DFT results

Compound; Symmetry; System; Theory; Result
NaCl-type BaPo; -; -; SCAN+rVV10; calculated band gap 1.72 eV
silver tantalum oxide (AgTaO3); P4/mbm; (101) slab, d_slab = 6.4 Å; DFT-r2SCAN; surface energy 0.77 J/m^2